Simulation summary

According to DFT-LDA, a S atom occupying a Br lattice site (SBr) in a sheet of NiBr2 (1 in 24) has a work function Φ of 5.76 eV. At the DFT (PBE) level, a Bi atom occupying a Te lattice site (BiTe) in a sheet of Sb2Se2Te (1 in 7) shows a work function Φ of 5.39 eV.